Q: What does r²SCAN+rVV10 give for K3Nd3P4S16 (C2/c)?
A: The conduction-band effective mass along the [101] axis is 2.4 m_0, the electron effective mass along a direction 6° from [10−1] is 5.2 m_0 and the electron effective mass me* along the b direction is 7.0 m_0.

Task: estimate the r²SCAN+rVV10 shifted to the HSE06 gap result for SrPaUS₆ (P-31c, #163).
Answer: theoretical absorption onset relative to the band gap 0.56 eV, direct optical absorption onset E_onset at 10 μm⁻¹ 3.37 eV, optical absorption coefficient for vertical transitions at a wavelength of 589 nm 0.00 per μm and ideal solar cell efficiency for a 0.5 μm thick absorber with direct absorption only 5.5 %

Q: What does DFT-r2SCAN give for Zr₆AgBi₂ (P-62m, #189)?
A: The E_f is -0.29 eV per atom.

Task: estimate the DFT-r2SCAN result for GdMgNi4 (F-43m).
Answer: reflectance at 450 nm 49 %, reflectance at 550 nm 55 %, reflectance at 633 nm 64 % and reflectance at 650 nm 66 %

Q: What does DFT-r2SCAN give for CaCu₂Ga₃ (P6/mmm, #191)?
A: The Ca 3d contribution to N(EF) in states per eV per Ca atom is 0.26, the Cu 3d contribution to N(EF) in states per eV per Cu atom is 0.079, the Ga 4s contribution to N(EF) in states per eV per Ga atom is 0.049 and the Ga 4p contribution to N(EF) in states per eV per Ga atom is 0.25.

Q: What does DFT-r2SCAN give for CeCoSi₂ (Cmcm, #63)?
A: The V/N is 16.6 Å^3/atom.

Q: What does r²SCAN+rVV10 give for CsAuI₂ (C2/m, #12)?
A: The EFG Vzz (Cs) is 5.08 ×10²¹ V/m², the electric field gradient asymmetry η at the cesium nucleus is 0.46, the abs(CQ) for Cs is 0.421 MHz, the highest zero-field quadrupole resonance frequency of the Cs nuclei is 0.088 MHz, the EFG Vzz (I) is 51.8 ×10²¹ V/m² and the electric field gradient asymmetry η at the iodine nucleus is 0.06.

Q: What does DFT-r2SCAN give for LaNiGeSi (Cmcm)?
A: The elastic stiffness constant C11 is 171 GPa, the elastic stiffness constant C12 is 73.1 GPa, the elastic stiffness constant C13 is 56.9 GPa, the elastic stiffness constant C22 is 183 GPa, the elastic stiffness constant C23 is 77.3 GPa and the elastic stiffness constant C33 is 200 GPa.

Task: estimate the DFT-HSE06 result for FrLa3F10 (Fm-3m).
Answer: theoretical smallest direct band-gap energy Eg,dir 8.94 eV, theoretical energy gap including spin-orbit interaction 8.47 eV and theoretical minimum direct band gap with spin-orbit coupling 8.49 eV

Task: estimate the r²SCAN+U+rVV10 shifted to the HSE06 gap result for K₂MnVBr₆ (P2₁/c, #14).
Answer: direct optical absorption onset E_onset at 1 μm⁻¹ 3.75 eV, theoretical absorption onset relative to the band gap 0.32 eV, direct optical absorption onset E_onset at 10 μm⁻¹ 5.09 eV, optical absorption coefficient for vertical transitions at a wavelength of 589 nm 0.00 per μm and ideal solar cell efficiency for a 0.5 μm thick absorber with direct absorption only 0.4 %

Task: estimate the DFT-r2SCAN result for Ag₇SbSe₆ (R3, #146).
Answer: V/N 22.6 Å^3/atom

Q: What does DFT-r2SCAN give for TiCrIr6 (P-6m2) (remark: metallic, and in good metals electrons carry most of the heat)?
A: The Pugh's ratio B/G is 1.71, the longitudinal sound velocity vL is 5.43 km s⁻¹, the transverse sound velocity is 3.11 km s⁻¹, the mean acoustic wave velocity is 3.46 km s⁻¹, the θD is 427 K and the amorphous limit of the lattice thermal conductivity is 1.1 W/(m·K).

Q: What does r²SCAN+U give for RbVOF₃ (Pbam, #55)?
A: The abs(CQ) for V is 5.36 MHz, the highest zero-field quadrupole resonance frequency of the V nuclei is 1.13 MHz, the EFG Vzz (O) is -2.33 ×10²¹ V/m², the electric field gradient asymmetry η at the oxygen nucleus is 0.56, the abs(CQ) for O is 1.44 MHz and the highest zero-field quadrupole resonance frequency of the O nuclei is 0.410 MHz.

Task: estimate the DFT-r2SCAN result for Ra2YbTaO6 (Fm-3m).
Answer: number of 5d electrons per ytterbium atom in filled states 1.3, occupied Yb 5d band center relative to the valence band maximum -3.16 eV, number of 4f electrons per ytterbium atom in filled states 13, occupied Yb 4f band center relative to the valence band maximum -1.38 eV, number of 5d electrons per tantalum atom in filled states 2.4 and occupied Ta 5d band center relative to the valence band maximum -3.52 eV

Task: estimate the DFT-r2SCAN result for CaScPd₂Ga₂ (P-3m1, #164).
Answer: optical absorption per unit volume of a small spherical particle in water between 400 and 700 nm 23 μm²/μm³ and optical absorption per unit volume of a small spherical particle in water between 700 and 1350 nm 6.6 μm²/μm³

Task: estimate the DFT-r2SCAN result for Sr2Rh4ZnGa3 (P-4m2).
Answer: ρλ figure of merit along the worst transport axis 31.8 ×10⁻¹⁶ Ω m²

Task: estimate the DFT-r2SCAN result for Zr₂ON₂ (P1, #1).
Answer: theoretical E_gap 2.10 eV

Q: What does DFT-r2SCAN give for Cu₂Si₂AsP₃ (C2, #5) (remark: metallic, and in good metals electrons carry most of the heat)?
A: The Pugh's ratio B/G is 3.96, the longitudinal sound velocity vL is 5.64 km s⁻¹, the transverse sound velocity is 2.45 km s⁻¹, the mean acoustic wave velocity is 2.77 km s⁻¹, the θD is 313 K and the amorphous limit of the lattice thermal conductivity is 0.85 W/(m·K).

Task: estimate the DFT-r2SCAN result for CaLa₃Ir (P-1, #2).
Answer: elastic stiffness constant C45 -3.0 GPa, elastic stiffness constant C46 -0.7 GPa and elastic stiffness constant C56 -1.2 GPa

Q: What does r²SCAN+rVV10 give for SnGe2Te2Se (Cmc21)?
A: The number of 5s electrons per tin atom in filled states is 1.9, the occupied Sn 5s band center relative to the valence band maximum is -6.14 eV, the number of 5p electrons per tin atom in filled states is 1.9, the number of 4s electrons per germanium atom in filled states is 1.9, the occupied Ge 4s band center relative to the valence band maximum is -7.17 eV and the number of 4p electrons per germanium atom in filled states is 2.1.

Q: What does DFT-r2SCAN give for YPt₄Ag (F-43m, #216)?
A: The V/N is 17.7 Å^3/atom.

Q: What does DFT-r2SCAN give for SrAg4Au2 (Cmmm)?
A: The dNN(Au–Au) is 2.71 Å, the closest Ag–Au contact distance is 2.82 Å and the closest Sr–Au contact distance is 3.24 Å.

Q: What does DFT-r2SCAN give for La₂RhGa₁₀ (I4/mmm, #139)?
A: The number of 5d electrons per lanthanum atom in filled states is 2.1, the normalized first moment of the occupied La 5d projected density of states about EF is -2.70 eV, the number of 4f electrons per lanthanum atom in filled states is 0.2, the normalized first moment of the occupied La 4f projected density of states about EF is -1.36 eV, the number of 4d electrons per rhodium atom in filled states is 8.4 and the normalized first moment of the occupied Rh 4d projected density of states about EF is -2.68 eV.

Task: estimate the DFT-r2SCAN result for V₅Ge₂Si (I4/mcm, #140).
Answer: fractional change in magnetic moment per fractional change in volume 11.5 and bulk modulus 151 GPa